First-principles data

Task: estimate the HISS result for zirconium-site lanthanum neighboring a missing oxygen atom in ordered Hf0.5Zr0.5O2 (Pc, #7) (1Hf+2Zr-coordinated O site (mean 2.11 Å), net spin polarization 1 μB in the -2 charge state and 0 μB in the -3 charge state) (remark: one charge is never the lowest (negative U); such values missed their lab check).
Answer: vertical photoionization energy (electron release from charge -3) 1.40 eV